DFT results

Task: estimate the DFT (LDA) result for Ga3AlNSb3 [P3m1, trigonal] (remark: doubtful: it includes the strain energy of another functional's geometry).
Answer: ΔE_f 0.1 eV per atom

Q: What does DFT (LDA) give for MnZnSSe [Cm, monoclinic] (remark: doubtful)?
A: The harmonic average of the effective mass of holes over crystal directions is 0.481 mₑ.